Calculated properties

Hf4Ru3Zn (space group Pmmm) by r2SCAN => ΔH_f -0.69 eV/atom
SrCa5Sb4 (space group C2/m) by r²SCAN+rVV10 => ΔH_f -1.15 eV/atom
Sr3NiIn3 (space group C2/m) by r2SCAN => ΔH_f -0.42 eV/atom
CaGaPd4Sn2 (space group R-3m) by r2SCAN => ΔH_f -0.61 eV/atom
CrIr2Pt (space group P4/mmm) by r2SCAN => ΔH_f -0.23 eV/atom
As2Sc6Se3Te (space group C2/m) by r2SCAN => ΔH_f -1.68 eV/atom
MgO (space group R-3m) by r2SCAN => ΔH_f -2.91 eV/atom; vs experiment: MgO (Fm-3m): formation enthalpy = -612 kJ/mol, or -3.17 eV/atom (298 K)
SrV2SbO8 (space group C2/m) by r²SCAN+U => ΔH_f -2.36 eV/atom
O10PuTa3 (space group Fddd) by r²SCAN+U => ΔH_f -3.20 eV/atom
CoLa4Sn2 (space group P21/m) by r2SCAN => ΔH_f -0.59 eV/atom
B3NbTa (space group Cmcm) by r2SCAN => ΔH_f -0.82 eV/atom
Bi3Se6Sn (space group P21/m) by r²SCAN+rVV10 => ΔH_f -0.36 eV/atom
Ag2Co2La7 (space group Cmmm) by r2SCAN => ΔH_f -0.04 eV/atom
Ge6InTe8 (space group R-3) by r²SCAN+rVV10 => ΔH_f -0.03 eV/atom
CoRuScTi (space group F-43m) by r2SCAN => ΔH_f -0.52 eV/atom
La2Pd4RhSb3 (space group P-4m2) by r2SCAN => ΔH_f -0.83 eV/atom
Pt2Cu3Ga (space group Pmm2) by r2SCAN => ΔH_f -0.26 eV/atom
Cs2KO14Si4U2 (space group P2/m) by r²SCAN+U => ΔH_f -3.13 eV/atom
C12H14N6Ni (space group P-1) by r²SCAN+rVV10 => ΔH_f -0.02 eV/atom
AlIrRh2 (space group I4/mmm) by r2SCAN => ΔH_f -0.51 eV/atom
Ga8IrSc2 (space group P4/mmm) by r2SCAN => ΔH_f -0.54 eV/atom
PaSe6Tl2U2 (space group C2/m) by r²SCAN+rVV10 => ΔH_f -1.29 eV/atom
Ca3Sr13 (space group Amm2) by r2SCAN => ΔH_f 0.01 eV/atom
AgCu4O12P3 (space group C2/c) by r²SCAN+U => ΔH_f -1.70 eV/atom
CdCuO4Sn (space group Imma) by r2SCAN => ΔH_f -1.36 eV/atom
GdLiPo2 (space group R-3m) by r²SCAN+rVV10 => ΔH_f -1.22 eV/atom
BrCl8Pa2 (space group C2/m) by r²SCAN+rVV10 => ΔH_f -2.06 eV/atom
Bi2CsPbTl (space group I-4m2) by r²SCAN+rVV10 => ΔH_f -0.27 eV/atom
AuLaZn2 (space group F-43m) by r2SCAN => ΔH_f -0.43 eV/atom
MgNa4O6Te (space group C2) by r2SCAN => ΔH_f -1.93 eV/atom
Eu3N6Ta2 (space group I4/mmm) by r2SCAN => ΔH_f -1.42 eV/atom
Ti4NbAl3 (space group P4/mmm) by r2SCAN => ΔH_f -0.36 eV/atom